HSE06 ΔSCF on r²SCAN geometries gives a substitutional F impurity at the C site in 4H-SiC (4H polytype, charge +1, on the C site with 4 Si at 1.89 Å, atom: C with 4 Si at 1.86 to 1.91 Å, 3.2 Å from the defect) (remark: such values missed their lab check) a C 1s XPS chemical shift vs. the equivalent site in the defect-free crystal of 0.80 eV and a C 1s binding energy minus its site-averaged value in the defect-free lattice of 0.77 eV.
r²SCAN+rVV10 on rescaled r²SCAN geometries gives the V_Pd–F complex in Pd2Si (P-62m) (minimum-energy site among the crystallographically distinct Pd positions) (remark: not checked against measurements) a log10 of the vacancy-to-host-atom ratio at which half of the fluorine is trapped at 100 °C of -14.0, a log10 of the vacancy-to-host-atom ratio at which half of the fluorine is trapped at 400 °C of -8.2 and a log10 of the vacancy-to-host-atom ratio at which half of the fluorine is trapped at 800 °C of -5.5.